Simulation summary

When selenium on the oxygen site (Se_O) in bixbyite diindium trioxide (M_tot = 1 μ_B at q = +1, M_tot = 0 μ_B at q = 0) is calculated with DFT-HSE06 (remark: one charge is never the lowest (negative U); the host also self-traps holes; such values missed their lab check), the photoluminescence linewidth at 0 K for recombination of a valence-band hole with the defect in charge state 0 is 0.35 eV. When the fluorine-zirconium pair (F_O–Zr_Y) in C-type yttrium sesquioxide (charge -1, spin 1/2, on the Y site with 6 O at a mean 2.28 Å, about C1 symmetry, nucleus: F with 3 Y at 2.27 to 2.38 Å, part of the defect, 2.31 Å from the atom with the most spin) is calculated with DFT-HSE06 (remark: in a test radical the isotropic part was over 25% off the all-electron value), the smallest-magnitude principal value of the ¹⁹F hyperfine tensor is 7.61 MHz, the ¹⁹F principal hyperfine coupling constant (intermediate in magnitude) is 10.0 MHz, the principal fluorine-19 hyperfine coupling of greatest magnitude is 14.9 MHz and the AFC^core(¹⁹F) is -1.13 MHz. When the elementary step Rh(CH2CHCH2)3* + O* ⟶ Rh(CH2CHCH2)2(CH2CHCH)* + OH* on O-precovered Rh(211) at 7.9 O per nm² (cell cross-section 1.78 nm^2) is calculated with rev-vdW-DF2 (remark: the barrier may be far too high, as the path may not begin at the reactant's lowest pose; the layer rearranges into a higher form than its reference, and a lower one may exist), the C–H distance in the transition state, breaking bond is 1.21 Å, the H–O distance in the transition state, forming bond is 1.44 Å, the modulus of the imaginary harmonic frequency of the transition structure on a rigid slab is 623 1/cm, the q_Bader(ads) at the TS is -0.28 e and the ZPE(TS) − ZPE(reactant state) is -0.11 eV. When the calcium-vacancy pair (Ca_Ga–v_O) in monoclinic gallium sesquioxide (global-minimum configuration found for each charge state) is calculated with DFT-HSE06 (remark: its two charges lie on unlike sites or axes; not checked against measurements), the (2+/+) level relative to the valence band maximum is 0.36 eV, the dε(+2/+1)/dP, referenced to the VBM is 27 meV/GPa and the rate of change with pressure of EC − ET for the (+2/+1) level is 19 meV/GPa. When InMe3 adsorbed on fluorinated rutile GeO2(110), with 5.6 terminal F and 5.6 bridging F per nm² (molecular adsorbate, areal density 0.93 nm⁻²) is calculated with rev-vdW-DF2//r2SCAN+rVV10 (remark: not checked against measurements; its spin isn't that in which it was relaxed; partly dissociated, with a bond stretched by over 18%; the gap nearly closes, so it's sensitive to the cell and method; depends on the slab's thickness; at best metastable, as a reacted form is lower in r2SCAN+rVV10), the binding energy to the surface (negative if bound) is -0.99 eV. We ran LAK on r2SCAN+rVV10 geometries on hexagonal 2H-MoTe2 (P63/mmc) with Te sites 1.56% occupied by P (4.1×10²⁰ dopants/cm³) (layered crystal in bulk form, neutral dopant superlattice, r2SCAN+rVV10 cell parameters of the undoped host, SOC excluded) (remark: not checked against measurements; one dopant per cell can't show mixed charge states) and found that its free carriers per dopant in the host bands is 0.00. When the fcc Ir(111) / Ir2Si-terminated MnP-type IrSi(101) junction (bottom-to-top order, commensurate at 12:3 surface unit cells, ≤1.8% strain, close-packed directions aligned) is calculated with DFT-r2SCAN (remark: this method missed its lab check; an idealized interface), the Wad (IrSi on Ir) is 3.77 J/m2. We ran r2SCAN with a full core hole on an O atom (neighbours Ga at 1.82 Å (which has 4 O), Zn at 2.01 Å (4 O), In at 2.28 Å (5 O), In at 2.46 Å (6 O); 3.28 Å from the defect) at an O vacancy (charge +2; the missing O was bonded to 3 In; nearest metals In at 2.3 Å, In at 2.4 Å, In at 2.5 Å, Zn at 3.2 Å and In at 3.4 Å) in amorphous 2:1:2 indium-gallium-zinc oxide (broadening = 1 eV, energy calibrated to expt. ZnO peak) (remark: not checked against measurements; a learned potential made the glass; includes a lasting rearrangement of the glass) and found that its O K-edge σ_abs at peak 1 of 2 is 1.14 Mb and its O K-edge XANES peak height (absolute cross section, 2nd of 2 peaks) is 0.71 Mb. When an O atom (bonded to 2 Si at 1.62 to 1.64 Å with an angle of 149°; 2.0 Å from the defect's centre; at the Si/SiO2 interface at the channel's lower face) at a Si dangling bond (backed by two Si and one O) with added F (charge 0; 0.1 Å into the amorphous SiO2 from the Si/SiO2 interface at the channel's lower face) in a stack of HfO2/SiO2 on Si(001) is calculated with HSE06 ΔSCF (remark: atoms' shifts narrowly missed their lab check; one small model of the interface), the change in the same atom's O 1s binding energy on introducing the defect is 0.16 eV. We ran rev-vdW-DF2 on the elementary step SiH4* → SiH3* + H* on RuSi(110) (CsCl structure, Ru/Si termination) precovered with 14.4 Si nm⁻² (cell cross-section 0.97 nm^2) (remark: this method missed its lab check on clean surfaces' barriers; the surface itself rearranges; it binds differently on the clean surface) and found that its ETS(covered) − ETS(clean), both relative to the gas phase is 1.87 eV. When the vapor-phase protolysis WOCl4 + CH3C(O)OH -> WO(CH3C(O)O)Cl3 + HCl is calculated with PBE0-D3(BJ)//ωB97X-D3(BJ) (remark: the same calculation in ωB97M-V missed its lab check on transition metals' reaction enthalpies), the heat of reaction ΔH at 298 K is -9.8 kJ/mol. When a substitutional niobium impurity (Nb_Ge) in Ge (germanium) (q = 0, S = 1/2, Nb displaced from the lattice site, akin to an interstitial–vacancy complex, defect density 1e20 cm⁻³) is calculated with r2SCAN + T-matrix and Boltzmann transport (remark: this method missed its lab check; leaves out scattering by the defect's spin or reorientation; rough, as its electronic state depends on the k-points), the phononic thermal conductivity kph at 200 K is 37.0 W/(m K), the phononic thermal conductivity kph at 400 K is 22.0 W/(m K) and the phononic thermal conductivity kph at 600 K is 16.1 W/(m K). When gaseous Mo(iPr)Cl5 (name: pentachloro(isopropyl)molybdenum) is calculated with binary-encounter-Bethe (BEB) theory on G0W0 levels//ωB97X-D3(BJ) (remark: not checked against measurements), the total EI cross section (70 eV) is 31.9 Å², the total EI cross section (100 eV) is 30.5 Å², the total EI cross section (200 eV) is 23.6 Å², the total EI cross section (500 eV) is 13.6 Å² and the total EI cross section (1000 eV) is 8.14 Å². When the arsenic-beryllium pair (As_Ga–Be_Ga) in GaAs (gallium monoarsenide) (charge 0, spin 1/2, about Cs symmetry, nucleus: Ga with 4 As at 2.45 to 2.46 Å, 10.14 Å from the atom with the most spin) is calculated with r2SCAN on HSE06 geometries (remark: the isotropic part lacks core polarization; in a test radical the isotropic part was over 25% off the all-electron value), the ⁶⁹Ga isotropic hyperfine coupling is 65.6 MHz and the Ga-69 dipolar hyperfine constant A_dip (A∥ = A_iso + 2A_dip) is 2.23 MHz. We ran r2SCAN+rVV10 on the band of the symmetric C-H stretch of CH3 bonded to N (6 modes per cell) at the reacting site after the step O-H* + Mo(NMe2)4 → O-Mo(NMe2)3* + HNMe2 on SiO2(101) (α-cristobalite, 4.9 single silanols/nm²) (supercell cross-section 1.6 nm²) (remark: the product may have lower forms) and found that its mean bond distance of the stretching bonds is 1.099 Å and its Cartesian harmonic force constant k coupling the two atoms along their bond is 28.2 eV/Å². We ran DFT-HSE06 on arsenic on the selenium site (As_Se) in ZnSe (zinc monoselenide) (M_tot = 0 μ_B at q = +1, M_tot = 1 μ_B at q = 0) (remark: one vibration describes it poorly; from an extrapolated curve; such barriers missed their lab check, and real ones can be far lower) and found that its classical hole-capture energy barrier from the crossing of the configuration-coordinate curves, initial charge 0 is 0.18 eV.